{"compound": "La2Au3Zn6", "space_group": "P-62m", "method": "r²SCAN", "electric field gradient Vzz at La [×10²¹ V/m²]": 1.78, "EFG asymmetry parameter η at the La site": 0.00, "magnitude of CQ(La) [MHz]": 8.85, "max. NQR freq. (La) [MHz]": 1.90}
{"compound": "Dy6TeO12", "space_group": "R-3", "method": "r²SCAN", "electron effective mass in the ab plane [m₀]": 0.77, "effective electron mass in the c direction [m₀]": 0.99}
{"compound": "cubic YNaB12", "space_group": "Fm-3m", "method": "r²SCAN", "Y 4d PDOS per atom integrated over occupied states": 1.3, "occupied Y 4d band center relative to the Fermi level [eV]": -4.48, "B 2p PDOS per atom integrated over occupied states": 2.5, "occupied B 2p band center relative to the Fermi level [eV]": -4.56}
{"compound": "triclinic CuTb2Ge4O12", "space_group": "P-1", "method": "r²SCAN", "remark": "4f levels left out", "hull distance [meV per atom]": 21, "density [g/cc]": 5.68, "total magnetic moment without the 4f contribution [μB per formula unit]": 0.00}